{"compound": "MgAl2Si2", "space_group": "P-3m1", "method": "optB86b-vdW", "density [g/cm³]": 2.33, "energy above competing phases [meV/atom]": 24, "states at Fermi level [per eV per atom]": 0.19}
{"compound": "CsPbLaF6", "space_group": "P3", "method": "r2SCAN", "density [g/cm³]": 6.38, "energy above competing phases [meV/atom]": 21, "cohesive energy [eV/atom]": 4.90}